Simulation summary

- sodium in place of an molybdenum atom in amorphous MoN, averaged over the different sites: r2SCAN meta-GGA (remark: not checked against measurements; a learned potential made the glass; other atoms move most in some hops; some hops don't start from their lowest state; some hops end in hardly any well; only 2 sites gave a value; sites were chosen for an easy hop of the host's atom) vacancy-mediated migration barrier into an adjacent Mo vacancy 0.34 eV